* AlNi (space group Pm-3m, no. 221), Mg randomly substituted for Al, 25.0 per 100 lattice sites, or 50% of the Al sites: PBEsol Fermi-level DOS per atom 0.50 states/(eV atom)
* RuAl (space group Pm-3m), randomly placed interstitial B atoms, 11.8 per 100 lattice sites: PBEsol Fermi-level DOS per atom 0.25 states/(eV atom)
* Os (space group P6_3/mmc, no. 194), freestanding 0.65-nm-thick (0001)-oriented thin film, 3 atomic layers, with 7.7 H atoms/nm² adsorbed in an ordered layer on the top face: PBEsol + non-self-consistent spin-orbit coupling on rescaled r2SCAN geometries N(EF) per atom of the conductor 0.759 states/(eV atom)
* IrAl (space group Pm-3m), randomly placed interstitial N atoms, 11.8 per 100 lattice sites, begun on the site that a DFT search chose: r2SCAN on PBEsol geometries (remark: the interstitials may not be on their most stable site; many interstitials left their starting site; not fully relaxed) Fermi-level DOS per atom 0.20 states/(eV atom)
* Nb (space group Im-3m), free-standing 0.7 nm thick (110) film, 3 atomic layers, with 6.4 F atoms/nm² adsorbed in an ordered layer on the top face: PBEsol on rescaled r2SCAN geometries N(EF) per atom of the conductor 1.13 states/(eV atom)
* LaAl2 (space group Fd-3m, no. 227), Al randomly substituted for La, 5.9 per 100 lattice sites, or 18% of the La sites: r2SCAN on PBEsol geometries Fermi-level DOS per atom 0.59 states/(eV atom)
* TiN (space group Fm-3m, no. 225), Cu randomly substituted for Ti, 2.9 per 100 lattice sites, or 6% of the Ti sites: LDA on PBEsol geometries Fermi-level DOS per atom 0.38 states/(eV atom)
* Ru (space group P6_3/mmc, no. 194), freestanding 0.68-nm-thick (11-20)-oriented thin film, 5 atomic layers, with 5 Cl atoms/nm² adsorbed in an ordered layer on the top face: r²SCAN (remark: magnetic here, unlike the bulk, perhaps spuriously; functionals differ widely on its moments) N(EF) per atom of the conductor 1.15 states/(eV atom)